According to RPBE on r2SCAN+rVV10 geometries, a tetragonal BaTiO₃(001) thin film (space group P4mm) with platinum (001) top and bottom electrodes shorted together (17-cation-plane film, TiO₂-ended, fcc Pt epitaxially strained to the film, abrupt interfaces, one polar domain, outermost cation layer at the top interface 100 % Hf, positive bound charge at the top interface) (remark: not checked against measurements; a band edge may be pinned at the Fermi level) has an electric field in the film perpendicular to the interfaces (positive in the polarisation direction) of 0.5 MV/cm.
According to HSE06 (partly with r2SCAN force constants) + T-matrix and Boltzmann transport, the Ru_C defect in 4H-silicon carbide (polytype 4H, quasicubic carbon site, 1×10^20 charge-neutral defects per cm³, mean over all directions) (remark: the same calculation in r2SCAN missed its lab check; from a small supercell, whose images affect the defect strongly; rough, as it relaxed to another structure than r2SCAN's; that move may be an artifact of one k-point) has a lattice thermal conductivity (T = 300 K, boundary mean free path Λb = 20 nm) of 22.7 W/m-K, a lattice thermal conductivity (T = 300 K, boundary mean free path Λb = 100 nm) of 43.1 W/m-K and a lattice thermal conductivity (T = 300 K, boundary mean free path Λb = 1000 nm) of 66.4 W/m-K.
According to r2SCAN, an O atom (bonded to 2 In and 1 Ga; to 3 In and 1 Ga without the defect; 2.74 Å from the defect) at an O vacancy holding two H (charge +2; as one H on metal and a hydroxyl; the missing O was bonded to 1 In and 2 Ga; nearest metals Ga at 2.0 Å, Ga at 2.1 Å, In at 2.4 Å, In at 3.0 Å and Ga at 3.7 Å) in amorphous In-Ga oxide (In:Ga = 2:1) (remark: such values missed their lab check; a learned potential made the glass) has a ¹⁷O quadrupole coupling constant (C_Q) of 5.21 MHz and a quadrupolar asymmetry of 0.53.
At the r2SCAN level, cleavage along a (111) plane decorated with Cu interstitials in silicon (Si) (No. 227) (Γ_Cu = 1.95 nm⁻² (1 per 4 primitive 2D cells), cell charge q = 0, cut between atomic planes spaced by 2.36 Å, post-cleavage state with Cu on the geometry-optimized surface) shows a partial charge on copper from Bader analysis of -0.13 e and a Cu height above the topmost host atom of -2.30 Å.
According to DD-PBE0 on HSE06 geometries, the Au_Ge defect in argutite (germanium dioxide) (charge 0, spin 1/2, about C2h symmetry, nucleus: O with 2 Ge at 1.86 Å and 1 Au at 1.98 Å, 1.98 Å from the atom with the most spin, mean of 2 alike) has a ¹⁷O A_iso of -41.4 MHz, an A_dip(¹⁷O) (A∥ = A_iso + 2A_dip) of -7.71 MHz, a ¹⁷O quadrupolar coupling constant CQ of 9.77 MHz and a Voronoi spin population of the atom of 0.043 electrons.
According to ωB97M-V//ωB97X-D3(BJ), the homogeneous gas-phase protolytic reaction between PtF₅I and HI producing PtF₄I₂ and HF (remark: this method missed its lab check on transition metals' reaction enthalpies; strong spin-orbit coupling is left out) has a H(products) − H(reactants) at 298 K of -162.9 kJ mol⁻¹, a ΔrG(100 °C, 1 bar) of -162.9 kJ mol⁻¹, a ΔrG(200 °C, 1 bar) of -162.3 kJ mol⁻¹, a ΔrG(300 °C, 1 bar) of -161.6 kJ mol⁻¹ and a ΔrG(400 °C, 1 bar) of -160.8 kJ mol⁻¹.
According to r2SCAN+rVV10, wurtzite ZnO with Ga on 4.17% of the cation sites and compensating vacancies on 2.08% of the cation sites (stress-free, one quasi-random Zn45Ga2O48 cell, lowest unconstrained path found for polarization reversal in 48 formula units) has a volume per cation site (TS) of 23.84 Å^3, a transition-state c/a ratio of 1.606 and a calculated bandgap energy (at the transition state) of 1.20 eV.
According to rev-vdW-DF2, an ordered monolayer of the carboxylic acid C5H10O2 (R-COOH → RCOO* + H*, R = butyl, H* on a surface anion) on unmodified ZrO₂(001) in the monoclinic phase (remark: this kind of calculation missed its lab check; at one density or more, includes a rearrangement of the surface) has a packing density with the lower energy per molecule (2.48 vs. 3.73) of 2.48 molecules/nm².
At the r2SCAN level, an O atom (bonded to 1 In, 1 Ga and 1 Zn; 3.46 Å from the defect) at interstitial H (charge -1; as a hydroxyl; nearest metals Zn at 2.3 Å, Zn at 2.3 Å, Zn at 2.6 Å, Zn at 2.7 Å and In at 2.8 Å) in a-In–Ga–Zn–O with cation ratio In:Ga:Zn = 1:3:6 (remark: such values missed their lab check; a learned potential made the glass; metals trap two of the electrons, and in HSE06 such forms are almost never as stable as charge +1) shows a ¹⁷O quadrupole coupling constant (C_Q) of 4.65 MHz and a quadrupolar asymmetry of 0.30.
According to harmonic transition-state theory on r2SCAN+rVV10//rev-vdW-DF2, the reaction WCp2* + O* → W(Cp)* + cyclo[CH(O)CHCHCHCH]* on W(110) (remark: the same calculation in rev-vdW-DF2 missed its lab check on barriers; an adsorbate's ring lies on the surface, and has nearly left its metal; the saddle is only one stage's, and another may be higher; DFT didn't follow the whole path) has a log10 of the forward rate constant in s⁻¹ at 200 °C, per site at unit coverages of -14.6, a log10 of the forward rate constant in s⁻¹ at 300 °C, per site at unit coverages of -9.9 and a log10 of the forward rate constant in s⁻¹ at 400 °C, per site at unit coverages of -6.5.
According to r2SCAN+rVV10, one Br atom on free-standing pristine graphene (remark: barely checked against measurements; may not be converged) has an adsorption energy E_ads at the most favourable site (referenced to the free atom, positive means bound) of 0.74 eV and a ΔE relative to ½ Br₂, deepest site of 0.41 eV.
At the RPBE level, substitutional Mn_Ti at the coincidence-site interface of C54-structure TiSi₂(001) with bcc-Ta(110) (one solute atom every 1.18 nm², tantalum strained 1.6% and 0.2% to fit a 6:15 ratio of surface cells at 10.7° rotation, in the setting with a shortest and c longest) (remark: the same calculation in r2SCAN missed its lab check; an idealized interface, with no sites tried inside the Ta; the conductor would break within itself first) shows a free-surface minus interface segregation energy per solute atom (Rice-Wang, negative = embrittling), with the solute on the Ta fracture surface of 1.35 eV.
At the HSE06 level, the Hg_Ga defect in wurtzite gallium nitride (charge +1, spin 1, about Cs symmetry, nucleus: Ga with 4 N at 1.93 to 1.94 Å, 1.94 Å from the atom with the most spin, mean of 2 alike) shows a CQ(⁶⁹Ga) of 11.8 MHz, a η_EFG of 0.41, a Voronoi spin population of the atom of -0.005 electrons, a spin-up minus spin-down s occupation in the atom's PAW sphere of -0.005 electrons, a l = 1 component of the spin population in the atom's PAW sphere of -0.008 electrons and a d-projected spin magnetization within the atom's PAW sphere of 0.008 electrons.
At the RPBE on rescaled rev-vdW-DF2 geometries level, substitutional Ir at a site 4.5 Å below the Pd(111) surface (remark: the same calculation in rev-vdW-DF2 missed its lab check on pure metals) shows a substitution energy E_sub (Ir on the Pd site, elemental solid reference states) of 0.44 eV.
At the HSE06 level, the oxygen vacancy with added NH near the interface of monoclinic HfO₂(001) on amorphous SiO₂ (m-HfO₂ side of interface 1, defect-interface separation 0.7 Å) (remark: one site in one model; this method missed its lab check) shows an ε(+2/0) − E_VBM (monoclinic HfO₂) of 2.18 eV.
According to HSE06 on r2SCAN geometries, an O atom (bonded to 4 In at 2.10 to 2.29 Å) in a-In-Ga-O (cation ratio In:Ga = 1:2) (undefected host, quenched structure no. 5) (remark: such values missed their lab check; a learned potential made the glass) has a ¹⁷O quadrupole coupling constant (C_Q) of -3.21 MHz.